Q: What does r²SCAN give for a random alloy of Ta0.5Nb0.5As [I4_1md, no. 109]?
A: The volume is 17 Å³/atom.

Task: estimate the r²SCAN result for a random alloy of RhMg0.267Ga0.733 [Pm-3m, no. 221].
Answer: volume 14 Å³/atom